Simulation summary

| Formula | Space group | Case | Theory | Result |
|---|---|---|---|---|
| Cu | Fm-3m | step along [010] on the (100) surface, unreconstructed, one layer high, from the vicinal (301) surface with terraces 5.3 Å wide | PBEsol | reduction in step energy per period due to relaxation 51 meV; number of missing neighbors within 3.03 Å per step period, in excess of those of the terraces 2; translational period parallel to the ledge 3.57 angstrom; ledge height 1.78 angstrom |
| Al (aluminum) | Fm-3m | densely packed, square-faceted A step on the (111) facet, no reconstruction, monolayer-high, from the (223) vicinal surface with 11.5 Å wide terraces | PBEsol | reduction in step energy per period due to relaxation 31 meV; number of missing neighbors within 3.41 Å per step period, in excess of those of the terraces 2; translational period parallel to the ledge 2.84 angstrom; ledge height 2.32 angstrom |